{"formula": "single N atom on free-standing graphene with a divacancy whose 4 edge carbons are substituted by O", "case": "at the transition state for passing through", "xc": "r2SCAN+rVV10", "remark": "bonds of the sheet break open", "distance from the midplane of the sheet [Å]": 1.21, "AIM atomic charge q(N) [e]": -0.83, "N magnetic moment integrated in the PAW sphere [μB]": 0.04, "distance d(N–C) from the guest N to the sheet's closest C [Å]": 1.26, "displacement of the most displaced sheet atom [Å]": 2.07, "host-sheet strain energy E_strain [eV]": 3.72}